Formula; Space group; Case; Theory; Work function [eV]
Ni2TaAl; Fm-3m; (111) surface, no spin; DFT-r2SCAN; 4.62
Li2Ta3N5 (lithium tantalum nitride); C2/m, No. 12; (010) face; DFT-r2SCAN; 2.71
Sm2Pt3Ge5 (samarium platinum germanide); Ibam, No. 72; (010) face; DFT-r2SCAN; 4.26
Sc-Ag-Al compound Sc4AgAl3; Pmmm, No. 47; (112) face; DFT-r2SCAN; 3.76